Calculated properties

formula  space group  system  experiment  functional  result
K3RbSeTe4  Imm2, No. 44  -  -  PBEsol+D3  E_form -0.61 eV atom⁻¹
LaTaO2Se2  R-3m  -  -  SevenNet-l3i5 (machine-learned potential)  volume per atom 19.0 Å3/atom
Mg4As2S  P-6m2, No. 187  P-6m2-type order, 100% pairs of dissimilar atoms  -  PW91  volume per atom 27.1 Å3/atom
CdIn2Se2Te2  C2, No. 5  -  -  DFT-PBE  theoretical band gap 0.71 eV
Li2CuSb  F-43m, No. 216  -  -  GW (G0W0 from LDA)  theoretical minimum direct band gap 1.477 eV
BaPbHfZrO6  Pmmm, No. 47  biaxially strained by +1.5% in the (001) plane  -  PET-OMat-S (machine-learned potential)  volume per atom 15.0 Å3/atom
CdCu3O4  Pm, No. 6  10 GPa  -  revPBE+D3(BJ)  D(E_F) 0.527 states/eV per atom
InAlSb2  R3m  -  -  PBEsol+D3  min. optical phonon freq. at Γ (imag. as negative) 37.82 cm^-1
LiCuCl2  R-3m, No. 166  -  -  DFT-r2SCAN  volume per atom 16.6 Å3/atom
A-La2O3  -  -  a = 3.95, c = 6.15 Å (La2O3 type), density = 6.51 g/cm³ (theoretical full density)  DFT-PBEsol  unit-cell edge length a 3.905 angstrom; c 6.036 angstrom; theoretical density 6.789 g/cm3; mean distance to the closest neighbouring atom 2.418 angstrom; minimum first-shell distance around La 2.348 angstrom; first-shell La bond distance (max.) 2.697 angstrom
Y2HfTiO7  Cm, No. 8  -  -  DFT-HSE06  theoretical band gap 5.95 eV
Y2O3  P21/m  +0.75% biaxial strain in the (010) plane  -  DFT (LDA)  hole effective mass (harmonic mean over directions) 1.172 m₀; energy relative to the unstrained structure 1.700 meV per atom; direction-averaged in-plane stress σ_ip (positive for tension) 2.745 GPa